Computed values

Crystal; Space group; Theory; Result; experiment
ScRh4; I4/m; DFT-r2SCAN; "absorptive part of the interband relative permittivity at 0.5 eV 102; absorptive part of the interband relative permittivity at 0.75 eV 93; absorptive part of the interband relative permittivity at 1 eV 63; absorptive part of the interband relative permittivity at 1.25 eV 56; absorptive part of the interband relative permittivity at 1.5 eV 65; absorptive part of the interband relative permittivity at 2 eV 38"; -
Sr₂Ag₄SbAs₃; P4̄m2; DFT-r2SCAN; "ε′(633 nm) 6.3; ε″(633 nm) 5.7"; -
Li₆MnV₃(PO₄)₆; P1; r2SCAN+U; "average Li Bader charge 0.91 e; average Mn Bader charge 1.62 e; average V Bader charge 2.16 e; average P Bader charge 3.89 e; average O Bader charge -1.54 e"; -
Zr₁₂In₃Ga; P4/mmm; DFT-r2SCAN; "CIE 1976 lightness 80; CIELAB red-green coordinate a* -2; colour coordinate b* 2; CIELAB chroma 2"; -
CsBiMgSe₃; P2₁/m; r2SCAN+rVV10 shifted to the HSE06 gap; "long-wavelength index of refraction 2.55; optical permittivity ε_opt 6.50; refractive index at 589 nm 2.86; long-wavelength birefringence 0.265; birefringence at a wavelength of 589 nm 0.448; lowest photon energy with direct absorption coefficient α_dir ≥ 1 μm⁻¹ 2.55 eV"; -
BaAl₂Sn₂; P4/nmm; DFT-r2SCAN; "Drude plasma frequency 5.37 eV; Fermi velocity v_F (rms) 9.33 ×10⁵ m/s; product of resistivity and mean free path 17.8 ×10⁻¹⁶ Ω m²; minimum plasma energy ħω_p 1.53 eV; ħω_p (max) 6.49 eV; ρλ product along the best axis 12.5 ×10⁻¹⁶ Ω m²"; -
BaZnCo₂F₈; P1̄; r2SCAN+U shifted to the HSE06 gap; "refractive index at 589 nm in a direction 48° from the b axis 1.51; n (λ = 589 nm, E at 43° to a) 1.54; refractive index at 29° from [001] at a wavelength of 589 nm 1.55"; -
BaSr₃Pu₂N₆; C2/m; DFT-r2SCAN; "occupation n_5p per Ba atom 5.9; Ba 5p-band center vs. VBM (occupied states) -12.63 eV; occupation n_6d per Pu atom 1.9; Pu 6d-band center vs. VBM (occupied states) -2.81 eV; occupation n_5f per Pu atom 5.0; Pu 5f-band center vs. VBM (occupied states) -1.36 eV"; -
Mg₆InSn₂; Immm; DFT-r2SCAN; "EFG V_zz (In) 6.15 ×10²¹ V/m²; In-site field-gradient asymmetry parameter 0.84; In quadrupolar coupling magnitude 115 MHz; max. NQR freq. (In) 18.0 MHz; EFG V_zz (Sn) -8.96 ×10²¹ V/m²; Sn-site field-gradient asymmetry parameter 0.92"; -
La₃PuO₆Cl₃; P2₁; r2SCAN+U; "average La Bader charge 2.20 e; average Pu Bader charge 2.61 e; average O Bader charge -1.16 e; average Cl Bader charge -0.75 e"; -
AuZn₂Ga; P2₁/m; DFT-r2SCAN; "average Au Bader charge -0.90 e; average Zn Bader charge 0.26 e; average Ga Bader charge 0.38 e"; -
Na2YBiS4; P2/m; DFT-r2SCAN; "effective mass of electrons along the crystallographic b axis 0.23 m₀; electron effective mass in a direction tilted 2 degrees from the a axis 0.47 m₀; effective electron mass at 2° to the ab-plane normal 3.3 m₀"; -
Y₃Au₄Sn₄; Immm; DFT-r2SCAN; "orbital-resolved DOS at E_F for Y 4d (eV⁻¹ per Y atom) 0.35; orbital-resolved DOS at E_F for Au 5d (eV⁻¹ per Au atom) 0.054; orbital-resolved DOS at E_F for Sn 5s (eV⁻¹ per Sn atom) 0.019; orbital-resolved DOS at E_F for Sn 5p (eV⁻¹ per Sn atom) 0.14"; -
C₁₉H₁₄F₃OP; P1̄; r2SCAN+rVV10 shifted to the HSE06 gap; "long-wavelength index of refraction 1.77; optical permittivity ε_opt 3.12; refractive index at 589 nm 1.81; long-wavelength birefringence 0.100; birefringence at a wavelength of 589 nm 0.113; ν_d 24"; -
Ni₂NbAl; P6₃/mmc; DFT-r2SCAN; "occupation n_3d per Ni atom 8.8; centre of gravity of the occupied Ni 3d states with respect to the Fermi energy -2.55 eV; occupation n_4d per Nb atom 4.3; centre of gravity of the occupied Nb 4d states with respect to the Fermi energy -2.81 eV; occupation n_3p per Al atom 2.5; centre of gravity of the occupied Al 3p states with respect to the Fermi energy -3.42 eV"; -
ScGaGe; Cmcm; DFT-r2SCAN; "Ge–Ge nearest-neighbor distance 2.70 Å; Ga–Ga nearest-neighbor distance 2.75 Å; closest Sc–Ge contact distance 2.77 Å"; -
tetragonal thallium monoselenide; I4/mcm; DFT-r2SCAN; r2SCAN-calculated gap in the absence of spin-orbit effects 0.16 eV; band gap = 0.75 eV (tetragonal)
CaLaGa3O7; Cmm2; DFT-r2SCAN; "La quadrupolar coupling magnitude 99.8 MHz; max. NQR freq. (La) 21.3 MHz"; -
Mg₄Pt₃Zn; I4/mmm; DFT-r2SCAN; "Drude plasma frequency 6.29 eV; Fermi velocity v_F (rms) 9.06 ×10⁵ m/s; product of resistivity and mean free path 12.0 ×10⁻¹⁶ Ω m²; minimum plasma energy ħω_p 5.96 eV; ħω_p (max) 6.90 eV; ρλ product along the best axis 10.7 ×10⁻¹⁶ Ω m²"; -
La₇Sb; Fm3̄m; DFT-r2SCAN; "occupation n_5p per Sb atom 3.6; centre of gravity of the occupied Sb 5p states with respect to the Fermi energy -2.55 eV"; -
Ba₂Mg₂Bi₃; C2/m; r2SCAN+rVV10; C46 -0.9 GPa; -
ScMg4; I4/m; DFT-r2SCAN; magnetic moment at the Sc site 0.20 μB; -
Sc₅Ru₄Zn; P4/mmm; DFT-r2SCAN; "occupation n_3d per Sc atom 1.9; centre of gravity of the occupied Sc 3d states with respect to the Fermi energy -1.82 eV; occupation n_4d per Ru atom 7.6; centre of gravity of the occupied Ru 4d states with respect to the Fermi energy -1.77 eV; occupation n_3d per Zn atom 9.9; centre of gravity of the occupied Zn 3d states with respect to the Fermi energy -7.25 eV"; -
Mg₃TiPt₁₂; P4/mmm; DFT-r2SCAN; "ε′(633 nm) -8.7; ε″(633 nm) 37"; -
CsICl₆; C2/c; r2SCAN shifted to the HSE06 gap + SOC; "refractive index n along [010] at λ = 589 nm 2.46; refractive index at 37° from [001] at a wavelength of 589 nm 2.47; n (λ = 589 nm, E at 48° to a) 2.50"; -
AgCuF₆; R3̄; DFT-r2SCAN; "K/μ 1.08; longitudinal wave speed c_L 3.88 km/s; sound velocity v_T (shear mode) 2.49 km/s; average sound speed v_avg 2.74 km/s; T_Debye 351 K; κ_L,min 0.92 W/m·K"; -
Mg4Zn7; C2/m; DFT-r2SCAN; "average Mg Bader charge 1.52 e; average Zn Bader charge -0.84 e"; -
C24H32N10NiO10; P-1; DFT-HSE06; calculated E_g^dir 3.48 eV; -
NaLi2Np3Se6; C2/m; r2SCAN shifted to the HSE06 gap; "long-wavelength index of refraction 2.62; optical permittivity ε_opt 6.85; refractive index at 589 nm 3.06; long-wavelength birefringence 0.359; birefringence at a wavelength of 589 nm 0.849; lowest photon energy with direct absorption coefficient α_dir ≥ 1 μm⁻¹ 1.48 eV"; -
MnNi₄Ga₃; R3̄m; DFT-r2SCAN; "hyperbolic spectral bandwidth Δ(ħω) 0.00 eV; mean interband ε″ (800–2500 nm) 22"; -
ZrFe2P2; P-3m1; DFT-r2SCAN; magnetic moment 0.00 μ_B/atom; -
HfNbPd; P4/nmm; DFT-r2SCAN; "average atomic basin volume of hafnium from Bader analysis 14.8 Å^3; average atomic basin volume of niobium from Bader analysis 19.6 Å^3; average atomic basin volume of palladium from Bader analysis 19.9 Å^3"; -